Calculated properties

| Formula | Space group | Case | Method | Remark | Hole-capture cross section of the -1 charge state at 300 K, direct multiphonon process [cm²] |
|---|---|---|---|---|---|
| monoclinic hafnium(IV) oxide | P2<sub>1</sub>/c | Na substituting for Hf, N↑ − N↓ equivalent to 1 μB at q = 0 and 0 μB at q = -1, higher-lying local minimum at q = 0 | HISS + one-dimensional multiphonon theory with HSE06 coupling | the host also self-traps holes; from an extrapolated curve; near or past the s-wave limit, so it only shows fast capture; such values missed their lab check badly, and real capture can be far faster | 5.8e-13 |